Simulation summary

1. Pb₀.₅Ba₀.₅HfO₃–BaSnO₃ heterointerface (substrate: BaSnO₃(001)): a dielectric-dependent hybrid+SOC VBO (Pb0.5Ba0.5HfO3 − BaSnO3) 0.892 eV, calculated band gap of Pb0.5Ba0.5HfO3 4.457 eV, calculated band gap of BaSnO₃ 3.031 eV
2. GaAs covered by amorphous MgN₀.₁O₀.₈₆: r2SCAN meta-GGA (remark: a learned potential made the glass; this method failed its lab check) dielectric film density 2.930 g/cm^3, insulator's high-frequency relative permittivity ε∞ 3.139
3. Ni(111) coating on IrO₂(110) (rutile structure): r2SCAN+rVV10 (remark: this method failed its lab check) separation work 2.78 J m⁻², adhesion energy Wad (capped at twice the metal's surface energy) 2.78 J m⁻², Young's contact angle 83 degrees
4. AgMg(110) coating on LaScO₃(100) (orthorhombic perovskite structure): r2SCAN+rVV10 interfacial separation 1.94 Å